Within HSE06, rhombohedral FrKI2 [R-3m] is found to have a unit-cell parameter a of 5.312 Å, a c lattice constant of 26.40 Å, a theoretical density of 3.984 g/cc, a mean nearest-neighbour distance of 3.706 Å and a closest atom–atom distance of 3.633 Å.
Within LAK, a neutral missing nitrogen atom (VN) (next to 1 Al) in triclinic In3Al3N4P2 [P1] (24-atom cell) is found to have a calculated gap between the highest occupied and lowest unoccupied levels of 0.000 eV.
Within HSE06, the (001) surface of NdP [Fm-3m] (5.8 Å film) is found to have an electron affinity of 3.62 eV.
The (110) facet of cubic TiNi2Sn [Fm-3m] (8.5 Å film) was studied in SevenNet-l3i5 (machine-learned potential), where its surface energy σ equals 1.03 J m-2.
trigonal Hf2TaC2N [P3m1] was studied in HSE12s, where its calculated bandgap equals 0.00 eV.
Within r2SCAN+SOC, trigonal Nb2WAlC2 [P3m1] is found to have a density of states within about 0.4 eV of the Fermi energy of 0.408 states/eV per atom.
tetragonal Na2BeGeSe4 [I-4] was studied in PBEsol, where its hole conductivity effective mass (directional harmonic mean) equals 0.468 m_e, its elastic stiffness constant C11 equals 71.75 GPa, its elastic stiffness constant C12 equals 26.10 GPa, its elastic stiffness constant C13 equals 27.19 GPa, its elastic stiffness constant C33 equals 28.72 GPa and its elastic stiffness constant C44 equals 18.67 GPa.
Within PBEsol, Ag substituting for Si (site 2 of 5) in 15R-SiC [R3m] (1 in 20) is found to have a total spin magnetic moment of the cell of 0.901 μ_B and a highest spin moment of any atom of 0.154 μ_B.
Within r2SCAN, the (100) facet of tetragonal PbTe2 [I4/mcm] (13.8 Å film) is found to have an IP of 4.86 eV.
Nb substituting for V in NaCaVO4 [Cmcm] (1 in 4) was studied in r2SCAN+D3(BJ), where its substitutional energy equals -0.17 eV.
A gold dopant on a mercury site (AuHg) in orthorhombic BaHg2 [Imma] (1 in 16) was studied in r2SCAN, where its substitutional energy equals -0.33 eV.
A neutral As vacancy in zinc-blende InAs [F-43m] (32-atom cell) was studied in r2SCAN (remark: doubtful), where its total spin magnetic moment of the cell equals 0.323 μ_B and its highest spin moment of any atom equals 0.022 μ_B.
Sn substituting for Bi in NaBiTi2O6 [P4mm] (1 in 4) was studied in LDA, where its total spin magnetic moment of the cell equals 1 μ_B and its highest spin moment of any atom equals 0.592 μ_B.
trigonal InAl2P2Sb [P3m1] was studied in SevenNet-0 (machine-learned potential), where its Voigt–Reuss–Hill shear modulus equals 21.32 GPa, its Young's modulus E in the Hill approximation equals 57.25 GPa, its elastic stiffness constant C11 equals 87.45 GPa, its elastic stiffness constant C12 equals 40.38 GPa, its elastic stiffness constant C13 equals 46.91 GPa and its elastic stiffness constant C33 equals 106.5 GPa.
The (100) facet of monoclinic SrCuNiF6 [C2] (8.1 Å film) was studied in HISS, where its electron affinity equals 3.76 eV.
Within r2SCAN0, Nb substituting for Ge in α-GeSe [Pnma] (6.25% Nb) is found to have a calculated maximum bandgap in the neighbourhood of the Fermi energy of 1.758 eV, a calculated gap between the highest occupied and lowest unoccupied levels of 1.758 eV, a total spin magnetic moment of the cell of 3 μ_B and a highest spin moment of any atom of 1.976 μ_B. In experiments on undoped GeSe (Pnma), the band gap is 1.08 eV (indirect).
The (110) facet of orthorhombic In2AlAs3 [C2221] (5.6 Å film) was studied in WC (remark: doubtful: the cells may differ in a second way, such as a distortion that only some of them made, so their differences needn't come from the stated change), where its IP equals 4.35 eV.
Within r2SCAN, the (100) surface of Rb2AgBiCl6 [I4/m] (14.6 Å film) is found to have a surface energy σ of 0.22 J m-2.
Within PBEsol, trigonal ZrTiN2 [P-3m1] is found to have a volume of 10.5 Å³/atom.
Within vdW-DF-C09, the (100) facet of tetragonal FePtCu2 [I-4m2] (7.4 Å film) (remark: doubtful: it includes the strain energy of another functional's geometry) is found to have a surface energy σ of 2.49 J m-2.
cubic Sr2TiOsO6 [Fm-3m] was studied in rMS-RPBEl, where its density of states within about 0.4 eV of the Fermi energy equals 0.469 states/eV per atom.
A neutral aluminum-on-silver antisite defect (AlAg) in tetragonal TiCoAgAl [P4mm] (32-atom cell, from the pure elements) was studied in r2SCAN+rVV10 (remark: doubtful: it includes the strain energy of another functional's geometry), where its ΔEf equals -1.27 eV.
Within HSE06+D3(BJ), monoclinic W4S6TeSe [Pm] (remark: doubtful: it includes the strain energy of another functional's geometry) is found to have an energy relative to the composition-weighted average of W2S3Te and W2S3Se in their R3m forms of -2.701 meV per atom.
U2Ir2Sn [P4/mbm] was studied in mBEEF, where its density of states within about 0.4 eV of the Fermi energy equals 1.932 states/eV per atom, its spin polarisation near the Fermi level equals 62.88 % and its highest spin moment of any atom equals 1.496 μ_B.
Th3P4-type Np3As4 was studied in optB86b-vdW, where its density of states within about 0.4 eV of the Fermi energy equals 2.283 states/eV per atom, its spin polarisation near the Fermi level equals 88.29 % and its highest spin moment of any atom equals 3.109 μ_B. As measured, it has an ordered moment of 1.7 μB (for Np, 0 K, Mössbauer spectroscopy).
orthorhombic CdIn2Sn6 [Immm] was studied in SevenNet-0 (machine-learned potential), where its E_f equals 0.02 eV atom⁻¹.
The (11-20) facet of hexagonal WMo2Ru3 [P-6m2] (8.2 Å film) was studied in GAM (remark: doubtful: it includes the strain energy of another functional's geometry), where its surface energy σ equals 3.09 J m-2.
Within r2SCAN, the (10-10) surface of IrCo2NiGa4 [R-3m] (4.7 Å film) is found to have a mean nearest-neighbour distance of 2.438 Å, an extent of the slab's atomic coordinates along the surface normal of 3.499 Å and a closest atom–atom distance of 2.391 Å.
tetragonal Ca2ZnCu11Ge4 [I4/mmm] was studied in r2SCAN, where its theoretical density equals 7.056 g/cc, its mean nearest-neighbour distance equals 2.518 Å, its unit-cell parameter a equals 5.825 Å, its c lattice constant equals 15.74 Å, its avg. distance from Cu to its 6 NNs equals 2.476 Å and its avg. distance from Zn to its 6 NNs equals 2.525 Å.
Within HSE06, a rhodium dopant on a zirconium site (RhZr) in zircon-type ZrSiO4 (1 in 6) is found to have a calculated maximum bandgap in the neighbourhood of the Fermi energy of 2.132 eV, a calculated gap between the highest occupied and lowest unoccupied levels of 1.462 eV, a total spin magnetic moment of the cell of 3 μ_B and a highest spin moment of any atom of 1.735 μ_B. In the lab, undoped ZrSiO4 (body-centred tetragonal, I41/amd) shows a band gap of 6.5 eV (approximate experimental value).
Within r2SCAN, a neutral missing zinc atom (VZn) in rhombohedral Pt2CuZn [R-3m] (36-atom cell, from the pure elements) (remark: doubtful) is found to have a ΔEf of 0.92 eV.
A neutral Ga-on-Ag antisite in SrAg2GaSn [I4mm] (25-atom cell) was studied in r2SCAN, where its average outward displacement of the defect's nearest neighbors equals -0.037 Å and its greatest distance moved by any host atom equals 0.080 Å.